Simulation summary

formula & symmetry & theory & remark & bulk Sharvin conductance per unit area in the [010] direction at 300 K [×10¹⁵ S/m²] \\
\hline
W2N & I41/amd & PBEsol + non-self-consistent spin-orbit coupling on rescaled r2SCAN geometries & not checked against measurements & 0.890 \\